DFT results

Q: What does MACE-MPA-0 (machine-learned potential) give for FeRuTa2 (P4/mmm, no. 123)?
A: The G_VRH is 65.42 GPa, the polycrystalline Young's modulus (Hill) is 179.2 GPa, the C11 is 306.5 GPa, the C12 is 182.8 GPa, the C13 is 200.1 GPa and the C33 is 279.2 GPa.

Q: What does PBEsol give for wurtzite aluminum antimonide (P63mc, no. 186)?
A: The G_VRH is 28.44 GPa, the polycrystalline Young's modulus (Hill) is 72.51 GPa, the C11 is 95.47 GPa, the C12 is 37.11 GPa and the C13 is 26.79 GPa.
Measurements on AlSb (F-43m) find a shear modulus of 32.5 GPa (isotropic average) and a Young's modulus of 83 GPa (polycrystal, 298 K).

Q: What does PBEsol give for SnGe (F-43m)?
A: The G_VRH is 31.15 GPa, the polycrystalline Young's modulus (Hill) is 78.20 GPa, the C11 is 83.06 GPa, the C12 is 38.32 GPa and the C44 is 38.89 GPa.

Task: estimate the SevenNet-l3i5 (machine-learned potential) result for PdNiIn2Sn4 (P-3m1).
Answer: G_VRH 11.81 GPa, polycrystalline Young's modulus (Hill) 33.06 GPa, C11 64.32 GPa, C12 46.04 GPa, C13 47.08 GPa and C33 91.14 GPa

Q: What does PET-OMAD-S (machine-learned potential) give for CdSb2Sn (R3m, no. 160)?
A: The G_VRH is 13.95 GPa, the polycrystalline Young's modulus (Hill) is 37.60 GPa, the C11 is 65.98 GPa, the C12 is 39.43 GPa, the C13 is 25.01 GPa and the C33 is 62.52 GPa.

Task: estimate the MACE-MPA-0 (machine-learned potential) result for CoFeNi2 (Cm, no. 8).
Answer: G_VRH 89.33 GPa, polycrystalline Young's modulus (Hill) 231.3 GPa, Hill-averaged Poisson ratio 0.295, speed of sound (longitudinal, polycrystalline) 5.966 km/s, polycrystalline transverse sound velocity 3.218 km/s and Debye temperature ΘD from the average sound velocity 478.4 K

Task: estimate the SevenNet-l3i5 (machine-learned potential) result for PtCu3 (Pm-3m) (on the lattice of PtNi3).
Answer: G_VRH 72.25 GPa, polycrystalline Young's modulus (Hill) 198.0 GPa, C11 306.4 GPa, C12 227.7 GPa, C44 108.4 GPa and Hill-averaged Poisson ratio 0.370

Task: estimate the r2SCAN+D3(BJ) result for wurtzite CdTe (P63mc).
Answer: G_VRH 13.45 GPa, polycrystalline Young's modulus (Hill) 36.47 GPa, C11 60.87 GPa, C12 35.30 GPa and C13 28.55 GPa
In experiments on CdTe (F-43m), the shear modulus is 14 GPa (polycrystal, 298 K). In experiments on CdTe (zincblende, F-43m), the Young's modulus is 37 GPa.